Computed values

r2SCAN run on RbOH [Cmcm] finished: effective mass of electrons = 0.45 m_0
WC run on PbSeO₃, two-dimensional structure, isotropic in-plane strain of -1.5% (remark: doubtful) finished: effective mass of electrons = 1.11 m_0